First-principles data

SiO2 (amorphous, surface OH: 4.1 nm⁻²), band of the Si-O stretch of O bonded to Hf and Si (mixed with the Hf-O stretch of O bonded to Hf and Si; motion of the slab's own bonds; one mode per cell) at the reacting site before the step O-H* + O-HfBr3* → (O)2HfBr2* + HBr (earlier: HfBr4 binds at O-H and loses Br as HBr), 1.5 nm² cell by rev-vdW-DF2 (remark: not checked against measurements; one small patch, and a learned potential made the glass) => infrared intensity (per cell, field normal to the surface) 330 km/mol
a-HfO2 functionalized with OH at 6.7 groups/nm², O atom (in C4H10O3P; bonded to P; accepting 2 H bonds from O) of reacted BuPO3H2 (split into C4H10O3P (on Hf) and H (on O)), coverage 0.42 per nm² by HSE06 ΔSCF on r2SCAN+rVV10 geometries (remark: not checked against measurements; one small patch, and a learned potential made the glass; other products may be lower) => core-level O 1s binding-energy shift (relative to O bonded to P in gaseous BuPO3H2) -1.29 eV
indium gallium oxide (amorphous, 1 In per 5 Ga), O atom (bonded to 1 In and 2 Ga; 3.58 Å from the defect) at an O vacancy holding one H (charge +1; as H on metal; the missing O was bonded to 1 In and 2 Ga; nearest metals Ga at 1.9 Å, Ga at 2.1 Å, In at 2.2 Å, Ga at 3.6 Å and Ga at 3.6 Å) by r²SCAN (remark: such values missed their lab check; a learned potential made the glass) => quadrupole coupling C_Q of ¹⁷O 6.11 MHz, field-gradient asymmetry η 0.35
aqueous equilibrium [TeO(OH)5]⁻ + C4H6O6 ⇌ [Te(C4H3O6)(OH)4]⁻ + 2 H2O, ligand, in any protonation state: L-tartrate by ωB97M-V/SMD//B3LYP-D4 with 12 explicit outer waters (remark: not checked against measurements, and ωB97M-V/SMD's mean absolute error on binding constants is 2.5 log units) => log10 of the equilibrium constant at 25 °C 4.8, standard Gibbs energy of reaction at 25 °C -27.3 kJ/mol
reaction Rh(hfac)(CO)2* → Rh(CO)2* + hfac* on Rh(111) precovered with 7.6 O per nm², 1.57 nm² cell, hfac: hexafluoroacetylacetonate by r2SCAN+rVV10//rev-vdW-DF2 (remark: the same calculation in rev-vdW-DF2 missed its lab check on clean surfaces' barriers; the layer has a lower arrangement that the search missed; the barrier may be too high, as the path starts above the reactants' lowest state; the layer rearranges into a higher form than its reference, and a lower one may exist; the search may have missed a lower arrangement of the layer; the slab's lower magnetic state isn't used) => energy of the transition state relative to the gas-phase reactant 0.04 eV, energy of the transition state less that on the clean surface, both relative to the gas 3.41 eV
the reaction NiCp(NO)* → Ni(Cp)* + NO* on Ni-terminated δ-Ni2Si(100) (axes b < a < c) precovered with 3.8 Cl per nm², 1.05 nm² cell by optB88-vdW//rev-vdW-DF2 (remark: the same calculation in rev-vdW-DF2 missed its lab check on clean surfaces' barriers; the layer rearranges into a higher form than its reference, and a lower one may exist; an adsorbate's ring lies on the surface, and has nearly left its metal) => activation barrier from the adsorbed reactant 0.59 eV
substitutional OH at the Te site in a freestanding GaTe monolayer by dielectric-dependent range-separated hybrid r2SCAN (remark: such values missed their lab check) => transition level above valence band (+1/0) 1.33 eV, transition level below conduction band (+1/0) 1.51 eV, transition level relative to the vacuum level (+1/0) -4.76 eV, transition level above valence band (0/-1) 1.75 eV, transition level below conduction band (0/-1) 1.08 eV, transition level relative to the vacuum level (0/-1) -4.34 eV
gas-phase dissociation CrO2H(NMe2) → CrO2(NMe2) + H by r2SCAN-D4//ωB97X-D3(BJ) (remark: not checked against measurements; the double hybrid and the other functionals disagree) => bond dissociation energy at 0 K 2.49 eV
clean Mo(110), gain peak (mostly the antisymmetric C-H stretch of CH3 bonded to Al) in the infrared difference spectrum (after less before, reacting groups only, field normal to the surface, 20 cm-1 line width) of the step AlHMe2 → AlMe2* + H*, 1.1 nm² cell by r2SCAN+rVV10 (remark: not checked against measurements; the product may have lower forms) => infrared intensity gained (per cell, as that of one line of the same height) 1.1 km/mol
cubic BN (F-43m) with Sn on 1.56% of the B sites (1.3×10²¹ cm⁻³), periodic array of neutral dopants, at the undoped r2SCAN lattice, no spin-orbit coupling by TASK on r2SCAN geometries (remark: the same calculation in HSE06 missed its lab check) => Fermi level above the valence band edge 5.814 eV, optical effective mass of the electrons 0.419 m_e, unscreened plasma energy 2.09 eV
Ti-on-W substitution at the tetragonal-WSi2(110)/3C-SiC(111) coincidence interface, Si-terminated on the SiC side, one solute atom per 0.71 nm², matched at 4:9 surface cells, rotated by 0.2°, SiC strained by -1.7% and -2.5% by RPBE (remark: the same calculation in r2SCAN missed its lab check; an idealized interface, with no sites tried inside the SiC; includes a transfer of charge that parted faces wouldn't have) => Rice-Wang change in the work of separation per solute atom (negative if embrittling) (solute on the SiC fracture surface) 1.22 eV
niobium diboride (P6/mmm, #191), migration of the beryllium interstitial by PBEsol on r2SCAN geometries (remark: not checked against measurements) => migration barrier (within the (001) plane) 1.39 eV, migration barrier (in all three dimensions) 1.58 eV, solution energy at the highest saddle (against bulk Be) 6.57 eV, energy of the true interstitial above the lowest form, where it takes a host atom's site 0.74 eV, migration barrier as a true interstitial, never resting on a host atom's site 0.65 eV
c-silicon, selenium-germanium pair (Se(Si)–Ge(Si)), net spin 0 μB at charge +2 and 1 μB at charge +1 by HISS (remark: such values missed their lab check) => emission width at 0 K (electron capture at charge +2) 0.06 eV, emission width at 0 K (hole capture at charge +1) 0.07 eV
wet-etch intermediate for aqueous cleavage of the Si-N bond in SiH(OH)2-NHSiH3, a cluster representing silicon nitride, by H2F3⁻, 3 further explicit waters, etchant at 1 mol/L, associative path; at this point: adduct by B3LYP-D4/C-PCM => Si-N distance (bond to the leaving group) 2.157 Å, Si-F distance (new bond) 1.697 Å, angle between the new bond and the bond to the leaving group 174 degrees
γ-InSe (R3m) with Zn on 3.12% of the In sites (5.3×10²⁰ cm⁻³), bulk layered crystal, periodic array of neutral dopants, site beside 3 Se and 1 In (in its layer's lower half, along z), at the undoped r2SCAN+rVV10 lattice, site symmetry 3m, no spin-orbit coupling by r2SCAN on r2SCAN+rVV10 geometries (remark: not checked against measurements; another form is close in energy, and other methods may prefer it) => dopant scattering potential for holes (rms matrix element times cell volume, between states 0.52 Å⁻¹ apart and 0.36 eV from the band edge) 160 eV Å³
diffusion of the interstitial N along the coincidence interface of Al3Sc(111) with Ti(0001), matched at 1:4 surface cells, rotated by 0°, Ti strained by -1.6% and -1.6% by PBEsol (remark: the same calculation in r2SCAN missed its lab check; an idealized interface; the defect probably lies lower away from the interface) => segregation energy from the same defect in bulk Al3Sc (negative if bound) -1.66 eV